DFT results

slab model of the tetragonal ZrO2 (001) surface (P42/nmc, free-standing, 6 cation layers), planes indexed using lattice constants 3.6, 3.6, 5.2 Å, after adsorption of 1 NH3 on each face of the 26 Å² cell by r²SCAN+rVV10 (remark: not checked against measurements; the film left that phase as it relaxed, and what it became depends on the search; sensitive to the arrangement of H) → effective coordination number in cation layer 1 (counted from the face with the higher vacuum level) 6.1, effective coordination number in cation layer 2 (counted from the face with the higher vacuum level) 6.5, effective coordination number in cation layer 3 (counted from the face with the higher vacuum level) 6.7, effective coordination number in cation layer 4 (counted from the face with the higher vacuum level) 6.7, effective coordination number in cation layer 5 (counted from the face with the higher vacuum level) 6.6, effective coordination number in cation layer 6 (counted from the face with the higher vacuum level) 5.9
unsupported (101) nanosheet comprising 8 cationic layers of orthorhombic Pca21-HfO2, polar c axis, 1×2 supercell, 1 F⁻ adsorbed on the positive surface and as many O replaced by F on the negative surface per 73 Å² cell by r²SCAN+rVV10 (remark: not checked against measurements) → effective coordination number in cation layer 1 (counted from the polarization's positive face) 5.2, effective coordination number in cation layer 2 (counted from the polarization's positive face) 6.4, effective coordination number in cation layer 3 (counted from the polarization's positive face) 6.7, effective coordination number in cation layer 4 (counted from the polarization's positive face) 6.7, effective coordination number in cation layer 5 (counted from the polarization's positive face) 6.7, effective coordination number in cation layer 6 (counted from the polarization's positive face) 6.8
slab model of the tetragonal Hf0.5Zr0.5O2 (110) surface (P42/nmc, free-standing, 6 cation layers), Miller indices referred to a 3.6 × 3.6 × 5.2 Å cell, alternating Hf and Zr planes, 2 O each replaced by 2 F per surface per 26 Å² cell by r²SCAN+rVV10 (remark: not checked against measurements; it may have no barrier to the lower form; only metastable) → effective coordination number in cation layer 1 (counted from the surface, mean of both faces) 6.9, effective coordination number in cation layer 2 (counted from the surface, mean of both faces) 6.6, effective coordination number in cation layer 3 (counted from the surface, mean of both faces) 6.7